Simulation summary

MgCu2O4 (space group P2/m, #10) / DFT (r2SCAN) / E_f -1.18 eV atom⁻¹